Simulation summary

Q: What does r2SCAN+rVV10 give for Ag5SbPON (P-1, No. 2)?
A: The volume per atom is 17.1 A^3/atom.

Q: What does r2SCAN give for V-phase Ti4Ni4Si7?
A: The formation energy per atom is -0.72 eV/atom.

Q: What does r2SCAN give for SrCoN (I4/mmm)?
A: The site magnetic moment (max.) is 1.57 Bohr magnetons, the μ0M is 0.00 T and the magnetic energy difference ΔE = E_other − EFM (lowest-energy other order) is -57 meV per magnetic atom.

Task: estimate the r2SCAN result for Ca3NbO5 (P-1, No. 2).
Answer: site magnetic moment (max.) 0.38 Bohr magnetons, μ0M 0.00 T and magnetic energy difference ΔE = E_other − EFM (lowest-energy other order) -52 meV per magnetic atom

Task: estimate the r2SCAN+U fit to orders, Monte Carlo result for Ac4NiMn3O12 (R-3, No. 148).
Answer: Curie temperature from exchange parameters fitted to energies of magnetic configurations 443 K

Q: What does r2SCAN give for the (100) facet of LiCr4GaC2 (Pmma, No. 51)?
A: The γ_surf is 1.53 J/m^2.

Q: What does HSE06 give for ZrWO2N2 (P21, No. 4)?
A: The calculated direct band gap is 2.98 eV.

Q: What does r2SCAN+U give for BaYNiO4 (P21/m, No. 11) (remark: the magnetic order is undecided)?
A: The site magnetic moment (max.) is 1.24 Bohr magnetons, the μ0M is 0.12 T and the magnetic energy difference ΔE = E_other − EFM (lowest-energy other order) is -1 meV per magnetic atom.

Task: estimate the r2SCAN result for MoMn2C (C2/c).
Answer: site magnetic moment (max.) 2.76 Bohr magnetons, μ0M 0.00 T, absolute value of the spin polarization at EF 0.00 % and magnetic energy difference ΔE = E_other − EFM (lowest-energy other order) -81.9 meV per magnetic atom

Task: estimate the r2SCAN result for HfNbCu2 (P3m1).
Answer: volume per atom 15.6 A^3/atom

Task: estimate the r2SCAN result for Mn3C2N (P-6m2, No. 187).
Answer: noncollinear stabilization energy relative to the most stable collinear configuration 24.4 meV per magnetic atom, noncollinear stabilization energy with the crystal structure held fixed 31.0 meV per magnetic atom, energy lowering from the most stable planar or collinear to a non-coplanar spin structure 0.0 meV per magnetic atom, energy gain of the lowest magnetic state found (collinear or noncollinear) over the trial's own order 29.4 meV per magnetic atom, angle between the closest noncollinear magnetic moments 120 deg and net magnetic moment per magnetic atom with unconstrained spin directions 0.00 Bohr magnetons

Q: What does r2SCAN give for FeTa3N6 (Pnma)?
A: The ρ_calc is 9.70 g/cm³, the signed distance to the hull of all other phases (positive above) is 144 meV/atom and the cohesive energy is 6.63 eV/atom.

Task: estimate the r2SCAN+U+rVV10, by a search for non-collinear orders result for Cu3Re2O10 (P-1).
Answer: total magnetization from a noncollinear calculation 0.00 μB per formula unit

Q: What does r2SCAN give for TaMoC (P4/nmm, No. 129)?
A: The ρ_calc is 12.44 g/cm³, the cohesive energy is 7.53 eV/atom and the N(EF) is 0.558 per eV per atom.

Task: estimate the r2SCAN result for YFe2SiC (Cmcm).
Answer: modulus of rigidity 83 GPa and E 209 GPa

Q: What does r2SCAN+rVV10 give for NbWS5 (P63mc, No. 186) (remark: the magnetic order is undecided)?
A: The site magnetic moment (max.) is 0.29 Bohr magnetons, the μ0M is 0.07 T, the absolute value of the spin polarization at EF is 47 % and the magnetic energy difference ΔE = E_other − EFM (lowest-energy other order) is 0.0 meV per magnetic atom.